DFT results

β-LiAl (space group No. 227) by PBE (remark: doubtful) => density of states within about 0.4 eV of the Fermi level 0.167 states/eV per atom
CoNi4AlSi4 (space group Cmmm) by PBEsol => density of states within about 0.4 eV of the Fermi level 0.368 states/eV per atom